MGGAC run on RhCu4Al5, (110) film, about 9 Å thick ({310} on the underlying cubic axes), with Co for the outermost Cu (remark: doubtful) finished: magnetic moment per atom = 0.14 μ_B/atom
r2SCAN run on La2RuAlO6 (R-3), (11-20) surface, 8.3 Å film finished: magnetic moment per atom = 0.10 μ_B/atom
HSE06 run on NaPrO2 (I41/amd), (001) surface, 5.4 Å film finished: magnetic moment per atom = 0.50 μ_B/atom
r2SCAN run on Pd2Ni3 (R-3m) finished: magnetic moment per atom = 0.57 μ_B/atom
PBEsol run on Mg2TiAu3 (P4/mmm) finished: magnetic moment per atom = 0.13 μ_B/atom
r2SCAN+rVV10 run on vanadium tin oxide (VSnO4) (Cmmm) finished: magnetic moment per atom = 0.17 μ_B/atom
r2SCAN run on CrRuIrGa, (110) film, about 10 Å thick, with Mn for the outermost Cr finished: magnetic moment per atom = 0.71 μ_B/atom
PBEsol+SOC run on Rh2Co3Ni (P3m1) finished: magnetic moment per atom = 1.02 μ_B/atom